Calculated properties

Task: estimate the ωB97M-V/SMD//B3LYP-D4 with no outer waters result for aqueous [Co(C6H6O7)(H2O)3]⁺ (octahedral, singlet, ligand bound by 1 alcohol OH and 2 carboxyl O, protonated at carboxyl O and coordinated alcohol O; ligand, in any protonation state: citrate) (remark: a species may have a lower form).
Answer: Wiberg bond order from Co to the ligand's carboxyl O 0.46, Wiberg bond order from Co to the ligand's alcohol OH 0.37, lowest Wiberg bond order from Co to water 0.29 and highest Wiberg bond order from Co to water 0.32